First-principles data

the NaBr(100) [Fm-3m]/AuI(001) [P42/ncm] interface was studied in r2SCAN+rVV10 with HSE06 band edges, where its VBO (NaBr relative to AuI) equals -1.66 eV and its CBO (NaBr relative to AuI) equals 1.57 eV.

Within r2SCAN+rVV10 with HSE06 band edges, the Na2Se(110) [Fm-3m]/Ca3SnO(110) [Pm-3m] interface is found to have a VBO (Na2Se relative to Ca3SnO) of -3.23 eV and a CBO (Na2Se relative to Ca3SnO) of -0.522 eV.

the SrS(100) [Fm-3m]/Zn2SnO4(001) [Imma] [spinel (100)] interface was studied in r2SCAN+rVV10 with HSE06 band edges, where its VBO (SrS relative to Zn2SnO4) equals 1.11 eV and its CBO (SrS relative to Zn2SnO4) equals 1.71 eV.

Within r2SCAN+rVV10 with HSE06 band edges, Fm-3m NaCl(110) on Pnnm InS(101), fit 4 is found to have a VBO (NaCl relative to InS) of -2.61 eV and a CBO (NaCl relative to InS) of 2.19 eV.

Within r2SCAN+rVV10 with HSE06 band edges, P42/mnm MnF2(100) on R-3m Sr2NI(10-11) is found to have a VBO (MnF2 relative to Sr2NI) of -3.33 eV and a CBO (MnF2 relative to Sr2NI) of -1.31 eV.

the BaZrO3(110) [Pm-3m]/PbS(110) [Fm-3m] interface, lattice match 2 was studied in r2SCAN+rVV10 with HSE06 band edges, where its VBO (BaZrO3 relative to PbS) equals -2.21 eV and its CBO (BaZrO3 relative to PbS) equals 2.03 eV.

Within r2SCAN+rVV10 with HSE06 band edges, the InAs(110) [F-43m]/ZnTe(110) [F-43m] interface is found to have a VBO (InAs relative to ZnTe) of 0.150 eV and a CBO (InAs relative to ZnTe) of -1.59 eV.

the NaBr(100) [Fm-3m]/ZnIn2Se4(001) [I-4] interface, lattice match 2 was studied in r2SCAN+rVV10 with HSE06 band edges, where its VBO (NaBr relative to ZnIn2Se4) equals -1.95 eV and its CBO (NaBr relative to ZnIn2Se4) equals 1.57 eV.

Within r2SCAN+rVV10 with HSE06 band edges, Fm-3m HgF2(111) on P63/mmc MoSe2(0001) is found to have a VBO (HgF2 relative to MoSe2) of -2.28 eV and a CBO (HgF2 relative to MoSe2) of -1.20 eV.

the RbAgO(110) [I4/mmm]/GdTaO4(010) [P2/c] interface was studied in r2SCAN+rVV10 with HSE06 band edges (remark: 4f levels left out), where its VBO (RbAgO relative to GdTaO4) equals 1.58 eV and its CBO (RbAgO relative to GdTaO4) equals -1.14 eV.

Within r2SCAN+rVV10 with HSE06 band edges, the Al2O3(01-12) [R-3c]/GaN(10-10) [P63mc] interface is found to have a VBO (Al2O3 relative to GaN) of -2.03 eV and a CBO (Al2O3 relative to GaN) of 2.97 eV. As measured, the interface of GaN with Al2O3 has a valence band offset of 1.2 eV (in size, film, ALD Al2O3, XPS) and a conduction band offset of 2.2 eV (Al2O3's edge is the higher, (0001) face, on GaN (0001), photoemission).

Within r2SCAN+rVV10 with HSE06 band edges, the NaF(100) [Fm-3m]/InNbO4(010) [P2/c] interface is found to have a VBO (NaF relative to InNbO4) of -2.12 eV and a CBO (NaF relative to InNbO4) of 1.84 eV.

Within r2SCAN+rVV10 with HSE06 band edges, the KAlF4(001) [P4/mbm]/ScNbO4(010) [P2/c] interface is found to have a VBO (KAlF4 relative to ScNbO4) of -0.765 eV and a CBO (KAlF4 relative to ScNbO4) of 3.80 eV.

Within r2SCAN+rVV10 with HSE06 band edges, the RbCl(110) [Fm-3m]/HgCdTe2(100) [P-4m2] [zincblende (110)] interface, lattice match 2 is found to have a VBO (RbCl relative to HgCdTe2) of -3.41 eV and a CBO (RbCl relative to HgCdTe2) of 2.45 eV.

the KCl(100) [Fm-3m]/Ba2ZrS4(001) [I4/mmm] interface was studied in r2SCAN+rVV10 with HSE06 band edges, where its VBO (KCl relative to Ba2ZrS4) equals -2.64 eV and its CBO (KCl relative to Ba2ZrS4) equals 2.59 eV.

Within r2SCAN+rVV10 with HSE06 band edges, the WO3(001) [P4/nmm]/BiVO4(010) [C2/c] interface is found to have a VBO (WO3 relative to BiVO4) of -1.61 eV and a CBO (WO3 relative to BiVO4) of -3.08 eV.

the BiOI(001) [P4/nmm]/Cu3NbSe4(100) [P-43m] interface was studied in r2SCAN+rVV10 with HSE06 band edges, where its VBO (BiOI relative to Cu3NbSe4) equals -1.87 eV and its CBO (BiOI relative to Cu3NbSe4) equals -2.01 eV.

the MgO(100) [Fm-3m]/Ba3TiS5(001) [I4/mcm] interface was studied in r2SCAN+rVV10 with HSE06 band edges, where its VBO (MgO relative to Ba3TiS5) equals -2.57 eV and its CBO (MgO relative to Ba3TiS5) equals 1.92 eV.

Within r2SCAN+rVV10 with HSE06 band edges, the SrTiO3(110) [Pm-3m]/AgScO2(01-12) [R-3m] interface is found to have a VBO (SrTiO3 relative to AgScO2) of -1.00 eV and a CBO (SrTiO3 relative to AgScO2) of -1.19 eV.

Within r2SCAN+rVV10 with HSE06 band edges, the MgCl2(0001) [P-3m1]/PtS2(0001) [P-3m1] interface is found to have a VBO (MgCl2 relative to PtS2) of -3.10 eV and a CBO (MgCl2 relative to PtS2) of 2.70 eV.

Within r2SCAN+rVV10 with HSE06 band edges, the BN(0001) [P63/mmc]/Mg2Sn(111) [Fm-3m] interface is found to have a VBO (BN relative to Mg2Sn) of -3.95 eV and a CBO (BN relative to Mg2Sn) of 1.53 eV.

the SrSb2O6(11-20) [P-31m]/MgB9N(0001) [R-3m] interface, lattice match 2 was studied in r2SCAN+rVV10 with HSE06 band edges, where its VBO (SrSb2O6 relative to MgB9N) equals -4.00 eV and its CBO (SrSb2O6 relative to MgB9N) equals -1.49 eV.

the MoO3(100) [Pnma]/MgTe(11-20) [P63mc] interface was studied in r2SCAN+rVV10 with HSE06 band edges, where its VBO (MoO3 relative to MgTe) equals -2.83 eV and its CBO (MoO3 relative to MgTe) equals -2.74 eV.

Within r2SCAN+rVV10 with HSE06 band edges, the AgTaF6(001) [P42/mcm]/In2O3(100) [Ia-3] interface is found to have a VBO (AgTaF6 relative to In2O3) of -0.536 eV and a CBO (AgTaF6 relative to In2O3) of 2.06 eV.